{"compound": "V5S4", "space_group": "I4/m", "system": "substitutional C on the S site, 1 out of 12", "method": "DFT (LDA)", "mean density of states in a window of roughly ±0.4 eV centred on EF [states/eV per atom]": 0.654}
{"compound": "WAl12", "space_group": "Im-3", "system": "substitutional Zr on the Al site, 1 out of 24", "method": "BEEF-vdW", "mean density of states in a window of roughly ±0.4 eV centred on EF [states/eV per atom]": 0.391}
{"compound": "MgYIn", "space_group": "P-62m", "system": "substitutional Zn on the Mg site, Zn doping level: 11.1%", "method": "TASK", "mean density of states in a window of roughly ±0.4 eV centred on EF [states/eV per atom]": 0.179}
{"compound": "MgPt3", "space_group": "I4/mmm", "method": "DFT (LDA)", "mean density of states in a window of roughly ±0.4 eV centred on EF [states/eV per atom]": 0.703}